Simulation summary

crystal; symmetry; system; functional; remark; result; observed
cotunnite-type cadmium(II) fluoride; -; -; PET-MAD-S 1.6+D3(BJ) (machine-learned potential); -; "polycrystalline shear modulus in the Voigt-Reuss-Hill approximation 29.76 GPa; Hill Young's modulus E_H 81.05 GPa; Poisson's ratio (Voigt–Reuss–Hill average) 0.362; polycrystalline longitudinal sound velocity 4.419 km s⁻¹; polycrystalline transverse sound velocity 2.057 km s⁻¹; Debye temperature from elastic constants 302.6 K"; CdF2 (fluorite, Fm-3m): shear modulus = 33.01 GPa (295 K, Hill average of single-crystal constants, ultrasonic pulse), Poisson's ratio = 0.36 (295 K, Hill average of single-crystal constants, ultrasonic pulse), longitudinal speed of sound = 4.838 km/s (295 K, Hill average of single-crystal constants, ultrasonic pulse), transverse speed of sound = 2.26 km/s (295 K, Hill average of single-crystal constants, ultrasonic pulse), Debye temperature = 321.9 K (295 K, from elastic constants, Hill average of single-crystal constants, ultrasonic pulse)
potassium nickel cobalt hydride (K2NiCoH6); P-3m1, No. 164; -; N12-SX; -; magnetic moment 0.10 μ_B/atom; -
FeIn2; Fddd; -; optB88-vdW; not the ground state; calculated electronic band gap 0.00 eV; -
zirconium cobalt phosphide (ZrCo2P2); P-3m1, No. 164; -; DFT (PBEsol); -; E_f -1.03 eV atom⁻¹; -
lithia; Pnma, No. 62; -1.5% equibiaxial strain in (100); hybrid DFT (HSE06); -; "unit-cell edge length a 5.073 angstrom; lattice parameter b 3.039 angstrom; unit-cell parameter c 5.727 angstrom; theoretical density 2.248 g/cc; mean nearest-neighbor separation 1.921 angstrom; distance from lithium to the closest atom in its first coordination shell 1.909 angstrom"; unstrained Li2O (Fm-3m): density = 2013 kg/m³ (298 K)
lithium metaaluminate; P6_3/mmc, No. 194; 4 GPa; DFT (PBEsol); -; hole effective mass m_h* harmonically averaged over directions 1.245 m_0; -
LiCdInTe2Se; P1, No. 1; P1 ordering, 50% unlike pairs; GW (G₀W₀@HSE06); -; calculated electronic band gap 1.86 eV; -
Pb3Sn3S4Se2; P3m1, No. 156; -2% axial strain in the [11-20] direction; MACE-MPA-0 (machine-learned potential); -; cell volume per atom 26.9 Å³ per atom; -
Co-Ir-Ni-Ga compound Co2IrNi3Ga2; P-4m2, No. 115; +1.5% equibiaxial strain in (001); CHGNet 0.3.0 (machine-learned potential); doubtful: it relaxed to a cell whose proportions differ from the given one's by over 8%; "ΔE vs. the undeformed cell 1.421 meV per atom; mean in-plane stress (negative in compression) 1.221 GPa"; -
beryllium calcium oxide (BeCaO2); I-42d, No. 122; +0.5% equibiaxial strain in (001); revTPSS; -; cell volume per atom 10.3 Å³ per atom; -
Hf2Pd3Au4; C2/m; +0.8% uniaxial strain along [010]; DFT (r2SCAN); -; "N(E) within ~0.2 eV of E_F 0.306 states/eV per atom; ΔE vs. the undeformed cell 0.383 meV per atom; applied uniaxial stress (σ > 0 for tension) 0.822 GPa"; -
niobium cadmium iodide (NbCdI4); C2/m, No. 12; -; r2SCAN+D3(BJ); -; E_f -0.65 eV atom⁻¹; -